Calculated properties

Task: estimate the rev-vdW-DF2 result for the band of the Hf-O stretch of OH bonded to Hf (one mode per cell) at the reacting site after the step Hf-O-H* + ZnEt2 → Hf-O-ZnEt* + C2H6 (earlier: HfCl4 binds at O-H and loses Cl as HCl, then H2O replaces the grafted group's Cl with OH, releasing HCl (three times)) on α-cristobalite SiO2(101) with 4.9 single silanols per nm² (1.6 nm² cell) (remark: the product may have lower forms).
Answer: d_avg of the bonds involved in the stretching mode 2.002 Å